Computed values

Compound	Symmetry	Case	Method	Remark	Result
cubic In$_2$O$_3$	-	substitutional arsenic impurity at the oxygen site, charge +2, spin 1/2, about C1 symmetry, nucleus: In with 5 O at 2.08 to 2.22 Å and 1 As at 2.70 Å, 2.7 Å from the atom with the most spin	r²SCAN on HSE06 geometries	this charge is never the stable one	quadrupole coupling eQVzz/h of ¹¹⁵In 133 MHz; net spin on the atom (in its Voronoi cell) 0.027 electrons
aqueous deprotonation reaction [Sc(C$_6$H$_4$O$_2$)(H$_2$O)$_4$]⁺ → [Sc(C$_6$H$_4$O$_2$)(OH)(H$_2$O)$_3$] + H⁺	-	ligand, in any protonation state: catecholate	r²SCAN-D4/SMD//B3LYP-D4 with no outer waters and a literature proton hydration energy	the same calculation in ωB97M-V/SMD missed its lab check; the method's mean absolute error on like measurements is 4.0 log units	pKa at 25 °C 5.4
gaseous CuCp(PH3)	-	name: (cyclopentadienyl)(phosphine)copper	binary-encounter-Bethe (BEB) theory on G0W0 levels//ωB97X-D3(BJ)	not checked against measurements	peak total electron-impact ionization cross section 20.8 Å²; electron energy at the peak of the ionization cross section 78 eV
zinc-blende GaAs	F-43m	Au on Ga's site, net spin 1 μB at charge -1 and 0 μB at charge -2	DFT-HSE06	such energies were too low in their lab check	vertical emission energy if radiative (electron capture at charge -1) 0.49 eV; vertical photoionization energy (electron release from charge -2) 0.73 eV; vertical emission energy if radiative (hole capture at charge -2) 0.62 eV; vertical photoionization energy (hole release from charge -1) 0.86 eV
IrAl	Pm-3m, No. 221	(111) cleavage, with a stepped cut in a cell of 4.23 × 7.33 Å	DFT-r2SCAN	not checked against measurements; r2SCAN probably overstates the clean faces' magnetism	relaxed work of separation (both faces together, for the lowest structure found in r2SCAN) 4.97 J/m²
reaction SiH3CH3* → CH3* + SiH3* on Si-terminated PtSi(011) (axes b < a < c) precovered with 15.8 Si per nm²	-	1.58 nm² cell	RPBE//rev-vdW-DF2	not checked against measurements; the surface itself rearranges; the layer rearranges into a lower form than its reference; the search may have missed a lower arrangement of the layer	reaction energy (each species adsorbed separately) -1.13 eV
H_Co defect 3.0 Å beneath the Co/Si-terminated (100) surface of CoSi	-	H sits at the side of the vacancy, whose formation is included	r²SCAN+rVV10 on rescaled rev-vdW-DF2 geometries	the same calculation in rev-vdW-DF2 missed its lab check on pure metals; the slab may have a lower magnetic state; the clean slab may be magnetic	substitution energy (H taken from gaseous ½ H2, Co returned to ferromagnetic solid Co) 1.58 eV
Ga-Zn-O in the amorphous phase (Ga:Zn at. ratio 1:2)	-	Ga atom (neighbours O at 1.82, 1.84 and 1.88 Å; nearest metal Zn at 3.02 Å; 1.88 Å from the defect) with the most spin in its sphere at an O vacancy holding one H (charge 0; as H on metal; the missing O was bonded to 1 Ga and 2 Zn; nearest metals Zn at 1.7 Å, Ga at 1.9 Å, Zn at 2.3 Å, Zn at 3.2 Å and Zn at 3.4 Å)	LAK on r²SCAN geometries	a learned potential made the glass; it may ionize in a larger cell; this form is never the stable one in HSE06	net s spin on the atom (in its PAW sphere) 0.108 electrons; net p spin on the atom (in its PAW sphere) 0.110 electrons; net d spin on the atom (in its PAW sphere) 0.003 electrons
wurtzite ZnO	P63mc	Cu on Zn's site next to Si on Zn's site, in its lowest form at each charge	DD-r²SCAN	not checked against measurements	relaxation volume (charge +1, Fermi level at the valence band top) 0.1 Å³; relaxation volume (charge +1, Fermi level at the conduction band bottom) 2.6 Å³; slope of the formation energy with tensile biaxial strain in the (001) plane (charge +1, Fermi level at the valence band top) -13 meV/%; slope of the formation energy with tensile strain under uniaxial stress along [100] (charge +1, Fermi level at the valence band top, minimum over orientations) -24 meV/%; slope of the formation energy with tensile strain under uniaxial stress along [100] (charge +1, Fermi level at the valence band top, maximum over orientations) 10 meV/%
scandium substituted for one aluminum atom 5.5 Å beneath the aluminum-terminated (110) surface of gamma TiAl	-	indices of the four-atom cell	rev-vdW-DF2	-	height of Sc above the clean surface's top atoms -5.49 Å; displacement of Sc from the lattice site 0.06 Å; distance from Sc to the nearest Al 2.86 Å; distance from Sc to the nearest Ti 2.86 Å; Bader charge of Sc 0.92 e; largest displacement of a host atom 0.11 Å
the reaction CH3CH(CH3)OH* → CH3CH(CH2)OH* + H* on Mo(110) precovered with 2.3 (EtCp) per nm²	-	1.75 nm² cell	rev-vdW-DF2	-	C-H distance in the transition state (breaking bond) 1.51 Å; magnitude of the transition state's imaginary frequency (rigid slab) 911 cm-1; net Bader charge on the adsorbate in the transition state -0.43 e; zero-point correction to the forward barrier -0.15 eV
hexagonal BN	-	vacancy–nitrogen complex ($\mathrm{V_{B}}$–$\mathrm{N_{B}}$), at the measured lattice, charge +1, spin 1, about C2v symmetry, nucleus: N with 2 N at 1.36 to 1.39 Å, part of the defect and with the most spin, mean of 2 alike	DFT-HSE06	-	net p spin on the atom (in its PAW sphere) 0.443 electrons